At the DD-PBE0 on HSE06 geometries level, the (O_N + Al_Si) complex in disilicon dinitride oxide (Si2N2O) (Cmc2_1) (charge -1, spin 1/2, about C1 symmetry, nucleus: N with 3 Si at 1.73 to 1.74 Å, 2.73 Å from the atom with the most spin) (remark: this charge is never the stable one) shows an isotropic ¹⁴N hfcc of 7.85 MHz, a nitrogen-14 anisotropic hyperfine parameter (A∥ − a)/2 of 2.24 MHz, a quadrupolar coupling constant CQ for nitrogen-14 of -2.13 MHz and a N↑ − N↓ in the atom's Voronoi cell of 0.052 electrons.

At the HSE06 hybrid DFT level, a Pt_Al center in 2H-aluminum nitride (charge 0, spin 3/2, about C3v symmetry, nucleus: N with 3 Al at 1.87 Å and 1 Pt at 2.10 Å, 2.1 Å from the atom with the most spin) shows an isotropic ¹⁴N hfcc of 7.01 MHz, a nitrogen-14 anisotropic hyperfine parameter (A∥ − a)/2 of 2.90 MHz, a quadrupolar coupling constant CQ for nitrogen-14 of 2.51 MHz, a quadrupole asymmetry parameter of 0.00, a N↑ − N↓ in the atom's Voronoi cell of 0.263 electrons and a s-projected spin magnetization within the atom's PAW sphere of 0.010 electrons.

At the PBEsol on HSE06 geometries level, the (In_Ga + F_N) complex in wurtzite gallium nitride (P6_3mc) (charge +1, spin 1/2, about Cs symmetry, nucleus: N with 3 Ga at 1.92 to 1.93 Å and 1 In at 2.12 Å, 2.12 Å from the atom with the most spin, mean of 2 alike) (remark: this charge is never the stable one) shows an isotropic ¹⁴N hfcc of 16.1 MHz, a nitrogen-14 anisotropic hyperfine parameter (A∥ − a)/2 of 2.83 MHz, a quadrupolar coupling constant CQ for nitrogen-14 of -0.23 MHz and a N↑ − N↓ in the atom's Voronoi cell of 0.060 electrons.

At the PBEsol on HSE06 geometries level, N on O's site next to a vacancy of La in hexagonal La2O3 (P-3m1) (charge -3, spin 1/2, on the O site with 6 La at a mean 2.73 Å, about C1 symmetry, nucleus: N with 5 La at 2.42 to 2.77 Å, part of the defect and with the most spin) shows an isotropic ¹⁴N hfcc of 14.8 MHz, a nitrogen-14 anisotropic hyperfine parameter (A∥ − a)/2 of 34.4 MHz, a quadrupolar coupling constant CQ for nitrogen-14 of 5.38 MHz and a N↑ − N↓ in the atom's Voronoi cell of 0.845 electrons.

At the PBEsol on HSE06 geometries level, the (N_B + Be_B) complex in hexagonal boron nitride (at the measured lattice, charge 0, spin 1/2, about Cs symmetry, nucleus: N with 1 N at 1.40 Å and 2 B at 1.46 to 1.51 Å, 1.4 Å from the atom with the most spin) shows an isotropic ¹⁴N hfcc of -1.51 MHz, a nitrogen-14 anisotropic hyperfine parameter (A∥ − a)/2 of 4.50 MHz, a quadrupolar coupling constant CQ for nitrogen-14 of 5.27 MHz and a N↑ − N↓ in the atom's Voronoi cell of 0.080 electrons.

At the HSE06 hybrid DFT level, a Hg_Si center in beta-silicon nitride (charge -3, spin 1/2, about Cs symmetry, nucleus: N with 3 Si at 1.74 to 1.79 Å, 2.61 Å from the atom with the most spin) (remark: this charge is never the stable one) shows an isotropic ¹⁴N hfcc of 9.18 MHz, a nitrogen-14 anisotropic hyperfine parameter (A∥ − a)/2 of 4.47 MHz, a quadrupolar coupling constant CQ for nitrogen-14 of -2.02 MHz, a quadrupole asymmetry parameter of 0.21, a N↑ − N↓ in the atom's Voronoi cell of 0.086 electrons and a s-projected spin magnetization within the atom's PAW sphere of 0.004 electrons.

At the HSE06 hybrid DFT level, the (N_O + Al_In) complex in bixbyite indium(III) oxide (charge 0, spin 1/2, on the In site with 6 O at a mean 2.18 Å, about C1 symmetry, nucleus: N with 1 Al at 2.01 Å and 3 In at 2.16 to 2.47 Å, part of the defect and with the most spin) shows an isotropic ¹⁴N hfcc of 22.4 MHz, a nitrogen-14 anisotropic hyperfine parameter (A∥ − a)/2 of 36.2 MHz, a quadrupolar coupling constant CQ for nitrogen-14 of 5.48 MHz, a quadrupole asymmetry parameter of 0.09, a N↑ − N↓ in the atom's Voronoi cell of 0.826 electrons and a s-projected spin magnetization within the atom's PAW sphere of 0.018 electrons.

At the DD-PBE0 on HSE06 geometries level, N on O's site next to interstitial H in HfO2 (Pca21) (charge +1, spin 1/2, on the O site with 3 Hf at a mean 2.10 Å, about C1 symmetry, nucleus: N with 1 H at 1.02 Å and 3 Hf at 2.13 to 2.49 Å, part of the defect and with the most spin) (remark: this charge is never the stable one; the electron may be partly the host's own) shows an isotropic ¹⁴N hfcc of 16.8 MHz, a nitrogen-14 anisotropic hyperfine parameter (A∥ − a)/2 of 32.2 MHz and a N↑ − N↓ in the atom's Voronoi cell of 0.618 electrons.